crystal; space group; theory; remark; computed bandgap energy [eV]
MgHgTe2; P-4m2; GGA-PBEsol; doubtful; 0.66